According to DFT-r2SCAN, an O atom (bonded to 1 In, 1 Ga and 2 Zn; to 2 In and 2 Zn without the defect; 3.78 Å from the defect) at an O vacancy holding one H (charge -1; as H on metal; the missing O was bonded to 1 In, 1 Ga and 2 Zn; nearest metals Zn at 1.7 Å, Zn at 1.8 Å, Ga at 1.8 Å, In at 2.6 Å and Zn at 3.3 Å) in a-InGaZnO₄ obtained at a quenching rate of 270 K ps⁻¹ (remark: such values missed their lab check; a learned potential made the glass; it may ionize in a larger cell; metals trap two of the electrons, and in HSE06 such forms are almost never as stable as charge +1) has a ¹⁷O quadrupolar coupling constant C_Q of 2.39 MHz and a quadrupolar asymmetry of 0.28.